Computed values

* RbIn2As2 (P63/mmc), (11-22) surface: r2SCAN+rVV10 specific surface energy 0.37 J/m2